Simulation summary

compound & symmetry & case & experimental value & theory & remark & result \\
\hline
RbCdIrBrCl$_5$ & P1 & - & - & MACE-MPA-0+D3(BJ) (machine-learned potential) & - & Voigt–Reuss–Hill shear modulus 7.26 GPa; Young's modulus E in the Hill approximation 18.95 GPa; ω$_{max}$(Γ) of the simulation cell 316.0 cm⁻¹; alloy formation enthalpy from the P312 parent compounds RbCdIrCl$_6$ and RbCdIrBr$_6$ -0.644 meV/atom; ν$_{VRH}$ 0.306; isotropic aggregate V$_P$ 2.557 km/s \\
TiPt$_3$In$_2$ & P4/mmm & cell parameters taken from TiRh$_3$In$_2$ & - & HSE12s & - & density of states N(E) averaged over approximately E$_F$ ± 0.2 eV 0.345 states/eV per atom \\
ScZrTi$_2$Bi$_2$ & I4mm & - & - & MACE-MPA-0 (machine-learned potential) & - & lowest zone-center optical phonon frequency (negative if imaginary) 67.04 cm⁻¹ \\
Mo3Ru2Cu3 & Amm2 & - & - & DFT (PBEsol) & - & lowest zone-center optical phonon frequency (negative if imaginary) 77.44 cm⁻¹ \\
Ga$_7$N$_2$P$_2$As$_3$ & R3m & - & - & r2SCAN meta-GGA & - & lowest zone-center optical phonon frequency (negative if imaginary) 40.09 cm⁻¹ \\
InGa$_2$P$_2$Sb & Imm2 & uniaxially strained by -2.25% along [010] & - & r2SCAN meta-GGA & - & lowest zone-center optical phonon frequency (negative if imaginary) 49.05 cm⁻¹ \\
NbMo$_5$PtCu & Pmm2 & - & - & r2SCAN meta-GGA & - & V/N 15.3 Å^3/atom \\
HfSnSe2Te2 & P-3m1 & -2.4% uniaxial strain along [0001] & - & rVV10 & - & lowest zone-center optical phonon frequency (negative if imaginary) 25.17 cm⁻¹ \\
Sn$_7$Ge$_4$Si & P3m1 & - & - & MACE-MPA-0 (machine-learned potential) & - & lowest zone-center optical phonon frequency (negative if imaginary) 19.89 cm⁻¹ \\
RuNiCu$_4$ & P4/mmm & - & - & r2SCAN meta-GGA & - & ΔH$_f$ 0.13 eV/atom \\
ordered AgAlS$_{0.5}$TeSe$_{0.5}$ & C2 & - & - & HSE06 hybrid DFT & - & mass per unit volume 4.926 g cm⁻³; average nearest-neighbor distance ⟨d$_{NN}$⟩ 2.467 Å; cell parameter a 12.73 Å; b 6.297 Å; lattice parameter c 6.036 Å; angle β between the conventional lattice vectors a and c 117.7 ° \\
PbCdS2 & R-3m & - & - & GW (G₀W₀@PBEsol) & - & calculated lowest direct band-gap energy E$_{dir}$ 1.623 eV \\
Pd & - & -1.5% biaxial strain parallel to (111) & unstrained Pd (Fm-3m): band gap = 0 eV (a metal, no gap) & DFT-LDA & - & calculated band-gap energy 0.00 eV \\
Lu$_3$Ni$_2$Au & P4/mmm & - & - & HSE06 hybrid DFT & - & ΔH$_f$ -0.57 eV/atom \\
CsKAgSb & Ama2 & - & - & DFT (PBEsol) & - & Voigt–Reuss–Hill shear modulus 6.45 GPa; Young's modulus E in the Hill approximation 17.18 GPa; ω$_{max}$(Γ) of the simulation cell 194.0 cm⁻¹; alloy formation enthalpy from the Cmcm parent compounds K$_2$AgSb and Cs$_2$AgSb 18.54 meV/atom; ν$_{VRH}$ 0.332; isotropic aggregate V$_P$ 2.386 km/s \\
In$_2$Al$_2$NP$_3$ & Pmm2 & +3% strain along the [010] axis, no transverse cell relaxation & - & GFN1-xTB (tight binding) & without LO-TO splitting & ω$_{max}$(Γ) 413 cm⁻¹ \\
BaLaIr$_2$Ge$_6$ & Amm2 & - & - & MACE-MPA-0 (machine-learned potential) & - & Voigt–Reuss–Hill shear modulus 43.52 GPa; Young's modulus E in the Hill approximation 113.0 GPa; ν$_{VRH}$ 0.298; isotropic aggregate V$_P$ 4.183 km/s; S-wave velocity of the polycrystalline material 2.242 km/s; θ$_D$ from elastic constants 270.1 K \\
AgPbSeF & P4/nmm & -0.5% biaxial strain parallel to (001) & - & HISS & - & calculated lowest direct band-gap energy E$_{dir}$ 2.740 eV \\
Nb$_2$Mo$_4$IrAl & Pm & - & - & DFT-LDA & - & density of states N(E) averaged over approximately E$_F$ ± 0.2 eV 1.167 states/eV per atom \\
Ti$_2$PtS$_3$Se$_3$ & P3m1 & - & - & HSE06+D3(BJ) & without LO-TO splitting & ω$_{max}$(Γ) 387 cm⁻¹ \\
BiP5 & Cm & - & - & r²SCAN+D3(BJ) & - & mass per unit volume 4.670 g cm⁻³; average nearest-neighbor distance ⟨d$_{NN}$⟩ 2.289 Å; cell parameter a 10.78 Å; b 3.502 Å; lattice parameter c 8.053 Å; angle β between the conventional lattice vectors a and c 121.6 ° \\
B1 ZnSe & - & +1% biaxial strain parallel to (001) & - & DFT-LDA & - & lowest zone-center optical phonon frequency (negative if imaginary) 63.78 cm⁻¹ \\
W$_2$P$_3$ & P-6m2 & - & - & DFT (PBEsol) & - & ΔH$_f$ -0.45 eV/atom \\
ordered Ba$_{0.5}$Sr$_{0.5}$SeO$_4$ & R-3 & - & - & MACE-MPA-0+D3(BJ) (machine-learned potential) & - & ΔH$_f$ -1.89 eV/atom \\
hexagonal Mn3Ge & P63/mmc & +1.6% biaxial strain in the (0001) plane & - & r2SCAN meta-GGA & - & lowest zone-center optical phonon frequency (negative if imaginary) 105.0 cm⁻¹ \\
Rb2TaSCl5 & I4mm & - & - & DFT (PBEsol) & - & static k value 8.1 \\
Sc3ZrCu2 & P4/mmm & - & - & r2SCAN meta-GGA & without LO-TO splitting & ω$_{max}$(Γ) 216 cm⁻¹ \\
h-BN & - & +3% [0001]/[1-100] shear strain & - & r²SCAN+rVV10 & - & E$_{strained}$ − E$_{unstrained}$ 0.150 meV/atom; σ$_{shear}$ 0.181 GPa \\
MgPbCdSnTe4 & P2/m & - & - & DFT (PBEsol) & - & V/N 29.4 Å^3/atom \\
gamma′-Co$_4$N & - & +0.8% biaxial strain parallel to (001) & - & SevenNet-l3i5 (machine-learned potential) & without LO-TO splitting & ω$_{max}$(Γ) 457 cm⁻¹ \\
Y$_3$Sc$_2$InN$_6$ & C2/m & - & - & DFT (PBEsol) & without LO-TO splitting & ω$_{max}$(Γ) 588 cm⁻¹ \\
Be$_4$IrTl & F-43m & - & - & PET-OMAD-S (machine-learned potential) & - & V/N 11.0 Å^3/atom \\